Calculated properties

Compound; Space group; System; Functional; Remark; Result; experiment
lutetium gallium scandium oxide Lu₂GaScO₆; P6̄m2; -; DFT-LDA; -; electron effective mass 0.84 mₑ; -
L12 TaCo₃; -; -; PET-OMat-S (machine-learned potential); without LO-TO splitting; highest Γ-point phonon frequency 245 cm-1; -
Ge3Si3N8; Cc; -1% biaxial strain in the (100) plane; GGA-PBEsol; -; cell volume per atom 11.3 Å³ per atom; -
iron chromium silicide FeCrSi₂; P2₁; +3% uniaxial strain along [100], other dimensions held; GGA-PBEsol; -; "DOS within ~0.2 eV of E_F 0.889 states/eV per atom; spin polarization P close to the Fermi level -8.33 %; largest local magnetic moment (spin contribution) 0.608 μ_B; strain-induced change in total energy 10.60 meV atom⁻¹; σ (uniaxial, tension positive) 9.870 GPa"; -
SnGeSeTe; Pmc2₁; +1% biaxial strain in the (100) plane; DFT-LDA; -; "strain-induced change in total energy 0.905 meV atom⁻¹; avg. in-plane stress (+ = tension) 0.540 GPa"; -
zirconium orthosilicate; F4̄3m; -; GGA-PBEsol; doubtful: it includes the strain energy of another functional's geometry; enthalpy of formation -3.00 eV per atom; ZrSiO4 (phase not stated): formation enthalpy -2023.8 kJ/mol (298 K)
ruthenium nickel silicide RuNi₂Si₆; P3̄m1; -; GGA-PBEsol; -; "a 3.853 Å; c lattice constant 9.522 Å; density 5.250 g/cm^3; mean nearest-neighbour distance 2.346 Å; shortest bond length from Si to its first coordination sphere 2.314 Å; maximum first-shell bond length around silicon 2.854 Å"; -
chromium gallium aluminum carbide Cr₄GaAlC₂; P6̄m2; -; r²SCAN; doubtful: it includes the strain energy of another functional's geometry; enthalpy of formation -0.04 eV per atom; -
barium tin niobium oxide BaSnNb₂O₆; P4/mmm; -; MACE-MPA-0 (machine-learned potential); -; cell volume per atom 14.1 Å³ per atom; -
TiSi₂O₆; C222; C222 order with 33% unlike pairs; MACE-MPA-0 (machine-learned potential); -; total energy with respect to the C222 configuration with 67% unlike-atom pairs 13.09 meV atom⁻¹; -
CdCu₃SnSiO₈; R3m; -; HSE; -; net magnetization 0.21 μ_B/atom; -
chalcopyrite cadmium silicon arsenide; I4̄2d; +1.5% biaxial strain in the (001) plane; GGA-PBE; -; lowest ω_opt(Γ) (< 0 if imaginary) 46.15 cm-1; -
MnSnCl6; R3; -; DFT-LDA; -; calculated bandgap energy 1.09 eV; -
C11b Hf₂Cu; -; -; r²SCAN+SOC; -; "DOS within ~0.2 eV of E_F 0.463 states/eV per atom; mean Fermi speed 3.794 10⁵ m/s"; -
NiGe; Pm-3m; -; GGA-PBE; -; K_0 134 GPa; -
Co₆PtNi intermetallic; P6̄m2; +2% uniaxial strain along [11-20], other dimensions held; GGA-PBEsol; doubtful; strain-induced change in total energy 4.758 meV atom⁻¹; -